{"compound": "ordered GaP₀.₂As₀.₂Sb₀.₆", "space_group": "R3m", "method": "SCAN+rVV10", "remark": "doubtful: it includes the strain energy of another functional's geometry", "formation energy per atom [eV atom⁻¹]": -0.18}
{"compound": "CuInGa₄Te₈", "space_group": "P-42m", "method": "PBEsol", "remark": "doubtful: the gap is so narrow that the bands may be inverted", "hole effective mass mh* harmonically averaged over directions [m₀]": 0.139}
{"compound": "FrCsAt₂", "space_group": "P4/mmm", "method": "r2SCAN+rVV10+SOC", "average electron effective mass [m₀]": 0.20}
{"compound": "MoTi₃N₄", "space_group": "Pmmm", "method": "r2SCAN+SOC", "atomic volume [A^3/atom]": 9.6}
{"compound": "Ba₂Cu₃S₅", "space_group": "Cmmm", "system": "(001) in-plane biaxial strain of +3%", "method": "PET-MAD-S 1.6 (machine-learned potential)", "remark": "without LO-TO splitting", "highest Γ-point phonon frequency [cm-1]": 340}
{"compound": "YHfIn2", "space_group": "P4/mmm", "method": "MS-B86bl", "atomic volume [A^3/atom]": 23.9}
{"compound": "PtCoSi", "space_group": "F-43m", "method": "MACE-MPA-0 (machine-learned potential)", "lowest zone-center optical phonon frequency (negative if imaginary) [cm-1]": 206.7}
{"compound": "InGa5Sb6", "space_group": "P3m1", "system": "-3% biaxial strain in the (10-10) plane", "method": "HSE12s", "calculated bandgap energy [eV]": 0.19}
{"compound": "Ni₄PdPt₃", "space_group": "I4/mmm", "method": "PET-OMat-S (machine-learned potential)", "remark": "without LO-TO splitting", "highest Γ-point phonon frequency [cm-1]": 253}
{"compound": "AlB4N3P2", "space_group": "R3m", "system": "-3% biaxial strain in the (0001) plane", "method": "PET-OMAD-S (machine-learned potential)", "energy relative to the unstrained structure [meV atom⁻¹]": 26.27, "average in-plane stress (σxx + σyy)/2 (tensile > 0) [GPa]": -16.22}
{"compound": "CsLaTe₂O₈", "space_group": "P-3m1", "method": "AM05", "remark": "doubtful", "hole effective mass mh* harmonically averaged over directions [m₀]": 2.734}
{"compound": "Ga₅AlPSb₅", "space_group": "P3m1", "method": "r2SCAN", "lowest zone-center optical phonon frequency (negative if imaginary) [cm-1]": 31.09, "average lattice thermal conductivity at 300 K [W m⁻¹ K⁻¹]": 17.25, "κL (⊥ c, 300 K) [W m⁻¹ K⁻¹]": 19.37, "directionally averaged lattice thermal conductivity at 300 K without isotope scattering [W m⁻¹ K⁻¹]": 17.58}
{"compound": "ordered In₀.₅Al₀.₅N", "space_group": "P3m1", "method": "HSE06", "atomic volume [A^3/atom]": 12.9}
{"compound": "ordered Hg₀.₆Zn₀.₄Se₀.₄Te₀.₆", "space_group": "R3m", "method": "r2SCAN", "remark": "without LO-TO splitting", "highest Γ-point phonon frequency [cm-1]": 213}
{"compound": "ordered FrRb₂I₀.₅Br₂.₅", "space_group": "C2/m", "method": "r2SCAN", "calculated bandgap energy [eV]": 4.23}
{"compound": "LiSr2NS", "space_group": "P4/mmm", "method": "PBEsol+D3", "formation energy per atom [eV atom⁻¹]": -1.49}